First-principles data

compound; symmetry; system; theory; remark; result
ZnCoZr; Cmcm, #63; -; DFT-PBEsol; -; lowest Γ-point phonon frequency excluding acoustic modes (imaginary reported as negative) 132.3 cm^-1
CrVB2; Amm2, #38; at 2.5 GPa; DFT (r2SCAN); -; volume per atom 8.5 Å³/atom
Cu4SSeTe2; P3m1; +3% biaxial strain in the (10-10) plane, other dimensions held; DFT-PBEsol; -; "density of states within about 0.2 eV of the Fermi energy 0.757 states/eV per atom; energy relative to the unstrained structure 18.41 meV per atom; mean in-plane stress σ∥ (positive = tensile) 4.318 GPa"
zinc-blende CdS; F-43m; +0.5% uniaxial strain along [001]; Stillinger-Weber (force field); -; "energy relative to the unstrained structure 0.172 meV per atom; uniaxial stress (tension positive) 0.444 GPa"
CrB-type YGe; Cmcm, #63; -0.8% biaxial strain in the (001) plane; DFT-PBEsol; -; volume per atom 21.8 Å³/atom
ReNbSeTe3; P3m1, #156; -; rVV10; -; "C33 64.34 GPa; C44 13.50 GPa; Hill-averaged Poisson ratio 0.298"
InAl3P2Sb2; Cm; +0.75% shear strain between [010] and [001]; SevenNet-0 (machine-learned potential); -; "energy relative to the unstrained structure 0.080 meV per atom; shear stress σs 0.130 GPa"
WInO4; C2/m; -; DFT (LDA); doubtful: it includes the strain energy of another functional's geometry; formation energy from the elements -2.21 eV per atom
Al3Cu2; P-3m1, #164; +2% uniaxial strain along [11-20], other dimensions held; hybrid DFT (HSE06); -; computed Eg 0.00 eV
VRu4HfN6; P3m1, #156; -; DFT (LDA); -; computed Eg 0.00 eV
CuW4; I4/m, #87; -; MS-PBEl; doubtful: it includes the strain energy of another functional's geometry; formation energy from the elements 0.31 eV per atom
Al3InN3Sb; Pm, #6; -; DFT-PBEsol; -; volume per atom 15.4 Å³/atom